First-principles data

## trigonal Pt2S6V (P-3m1), Cr replacing vanadium, on 1 of 4 sublattice sites
PBEsol+DMFT results
max. long-lived d moment (PM state): 3.028 μB
max. instantaneous d moment: 3.280 μB

## ScInMnMoO6 (R3)
PBEsol+DMFT results
max. long-lived d moment (PM state): 4.792 μB
max. instantaneous d moment: 4.814 μB

## rhombohedral CoFeMn2 (R3m), (11-20) facet, 3.6 Å thick film
PBEsol+DMFT results
max. long-lived d moment (PM state): 3.587 μB
max. instantaneous d moment: 3.735 μB

## tetragonal Al5CoTaTi3 (P4mm)
PBEsol+DMFT results
max. long-lived d moment (PM state): 0.322 μB
max. instantaneous d moment: 1.667 μB
effective mass enhancement: 1.314

## hexagonal CrIr2 (P-62m), (10-10) facet, 6.2 Å thick film
PBEsol+DMFT results
max. long-lived d moment (PM state): 2.627 μB
max. instantaneous d moment: 3.176 μB

## tetragonal MgMnSn (P4/nmm)
PBEsol+DMFT results
max. long-lived d moment (PM state): 3.460 μB
max. instantaneous d moment: 3.609 μB

## monoclinic Fe2Ni3Pt4 (C2/m)
PBEsol+DMFT results
max. long-lived d moment (PM state): 2.744 μB
max. instantaneous d moment: 2.925 μB

## orthorhombic iron(III) arsenate (Pmn2_1), (100) facet, 5.8 Å thick film
PBEsol+DMFT results
remark: not the ground state
max. long-lived d moment (PM state): 4.717 μB
max. instantaneous d moment: 4.744 μB

## orthorhombic CMoV (Pca2_1), B replacing C, on 1 of 8 sublattice sites
PBEsol+DMFT results
max. long-lived d moment (PM state): 0.148 μB
max. instantaneous d moment: 1.787 μB

## cubic NiRhZn2 (Fm-3m), (110) facet, 4.1 Å thick film
PBEsol+DMFT results
max. long-lived d moment (PM state): 0.358 μB
max. instantaneous d moment: 1.019 μB
effective mass enhancement: 1.806

## monoclinic Cu3F2O2 (P2_1/c), (010) facet, 9.0 Å thick film
PBEsol+DMFT results
max. long-lived d moment (PM state): 0.909 μB
max. instantaneous d moment: 0.962 μB

## tetragonal BeMnSe2 (P-4m2)
PBEsol+DMFT results
max. long-lived d moment (PM state): 4.798 μB
max. instantaneous d moment: 4.819 μB

## tetragonal AuCMnY2 (P4/mmm)
PBEsol+DMFT results
max. long-lived d moment (PM state): 2.811 μB
max. instantaneous d moment: 3.144 μB

## D022 TiAl3 (I4/mmm), Mg substituting for Ti, 20% Mg
PBEsol+DMFT results
max. long-lived d moment (PM state): 0.158 μB
max. instantaneous d moment: 1.667 μB

## hexagonal InNi3
PBEsol+DMFT results
max. long-lived d moment (PM state): 0.180 μB
max. instantaneous d moment: 1.003 μB

## Ti8Si2C3N (Cm)
PBEsol+DMFT results
max. long-lived d moment (PM state): 0.123 μB
max. instantaneous d moment: 1.579 μB
effective mass enhancement: 1.161

## monoclinic Cl4ORuTl (C2/m), 2D sheet, 2-layer-thick film
PBEsol+DMFT results
max. long-lived d moment (PM state): 0.137 μB
max. instantaneous d moment: 1.598 μB
effective mass enhancement: 1.109

## monoclinic AuPd4Sn (C2/m), (100) facet, 4.2 Å thick film
PBEsol+DMFT results
max. long-lived d moment (PM state): 0.029 μB
max. instantaneous d moment: 0.615 μB
effective mass enhancement: 1.031

## Mn2FeNi (I-4m2)
PBEsol+DMFT results
max. long-lived d moment (PM state): 1.595 μB
max. instantaneous d moment: 2.541 μB
effective mass enhancement: 2.767

## tetragonal germanium(IV) selenide (I-42d), Cu replacing Ge, on 1 of 10 sublattice sites
PBEsol+DMFT results
max. long-lived d moment (PM state): 0.009 μB
max. instantaneous d moment: 0.339 μB

## hexagonal Co12Si7Zr2 (P-6), Ga replacing Si (site 1 of 3), on 1 of 14 sublattice sites
PBEsol+DMFT results
max. long-lived d moment (PM state): 0.316 μB
max. instantaneous d moment: 1.494 μB

## hexagonal perovskite barium nickel trioxide
PBEsol+DMFT results
max. long-lived d moment (PM state): 0.052 μB
max. instantaneous d moment: 1.183 μB

## delafossite CuAlO2 (R-3m)
PBEsol+DMFT results
max. long-lived d moment (PM state): 0.006 μB
max. instantaneous d moment: 0.365 μB

## rhombohedral CoCuS2 (R-3m)
PBEsol+DMFT results
max. long-lived d moment (PM state): 0.053 μB
max. instantaneous d moment: 1.263 μB

## tetragonal NiPt9Ta2 (P4/mmm), neutral Ta-on-Pt antisite (site 1 of 4), supercell of 24 atoms
PBEsol+DMFT results
max. long-lived d moment (PM state): 0.404 μB
max. instantaneous d moment: 1.018 μB

## Ta2V2Si4AsP3 (I4mm)
PBEsol+DMFT results
max. long-lived d moment (PM state): 0.079 μB
max. instantaneous d moment: 1.787 μB
effective mass enhancement: 1.100

## wakefieldite (yttrium vanadate), Pd replacing Y, on 1 of 8 sublattice sites
PBEsol+DMFT results
max. long-lived d moment (PM state): 0.785 μB
max. instantaneous d moment: 1.208 μB

## monoclinic S2Se2SnV (P2/m), 2D sheet, 1-layer slab
PBEsol+DMFT results
max. long-lived d moment (PM state): 0.823 μB
max. instantaneous d moment: 1.921 μB
effective mass enhancement: 1.827

## monoclinic Cl3CrRb (C2/c), (100) facet, 12.0 Å thick film
PBEsol+DMFT results
remark: not the ground state
max. long-lived d moment (PM state): 3.950 μB
max. instantaneous d moment: 4.002 μB

## Ir2Ni3 (R-3m)
PBEsol+DMFT results
max. long-lived d moment (PM state): 0.244 μB
max. instantaneous d moment: 1.048 μB
effective mass enhancement: 1.612

## tetragonal Ni3P4RuY2 (P-4m2)
PBEsol+DMFT results
max. long-lived d moment (PM state): 0.148 μB
max. instantaneous d moment: 1.468 μB

## NiAlP (F-43m), (110) surface, 3.8 Å film
PBEsol+DMFT results
max. long-lived d moment (PM state): 0.034 μB
max. instantaneous d moment: 0.953 μB
effective mass enhancement: 1.121